When a 2D sheet of TiZrSnS6 (titanium zirconium tin sulfide) is calculated with rev-vdW-DF2 (remark: doubtful: it includes the strain energy of another functional's geometry), the ΔE_mix vs. isostructural 2D TiSn2S6 and 2D TiZr2S6 is 9.244 meV/atom.